First-principles data

[RPBE//rev-vdW-DF2] HCOOH* → COOH* + H* on acac-precovered Rh(111) (1.3 acac/nm²), 1.57 nm² cell, acac: acetylacetonate (remark: the clean surface's value is doubtful; the clean surface's cell may differ in width): energy of the transition state less that on the clean surface, both relative to the gas = 0.21 eV
[r2SCAN+rVV10//rev-vdW-DF2] reaction H2O2* → 2 OH* on Ir(111) precovered with 1.9 hfac per nm², 1.61 nm² cell, hfac: hexafluoroacetylacetonate (remark: the same calculation in rev-vdW-DF2 missed its lab check on clean surfaces' barriers; the saddle has no imaginary mode on a rigid slab; the saddle is mainly another motion than the bond's breaking; the clean surface's cell may differ in width; the top lies below the separated reactants or products): energy of the transition state less that on the clean surface, both relative to the gas = -0.49 eV